First-principles data

- YScInN3 (space group Imm2): PBEsol0 theoretical band gap 2.90 eV
- ScAlN2 (space group P3m1): GW (G0W0 from PBE) theoretical band gap 4.09 eV
- HfSi (space group Cmmm): DFT (PBEsol) density of states within about 0.2 eV of the Fermi level 0.432 states/eV per atom, mean Fermi velocity 5.150 10⁵ m/s
- CdLiBi (space group P4/nmm): DFT (PBEsol) energy of formation -0.23 eV/atom